First-principles data

[RPBE//r2SCAN+rVV10] amorphous Si3N4 with 4.3 NH2 and 4.3 NH per nm², reaction N-H* + SiH3(NiPr2) → N-SiH3* + HNiPr2 (first ligand exchange), simulation cell of area 1.16 nm² (remark: not checked against measurements; its edge-sharing tetrahedra may be unusually reactive; one patch of a glass that a learned potential made): E_rxn (non-interacting reactants to non-interacting products) = -0.41 eV, reaction energy from isolated reactants to adsorbed products (before desorption) = 0.08 eV, ΔE_des (gaseous product) = -0.50 eV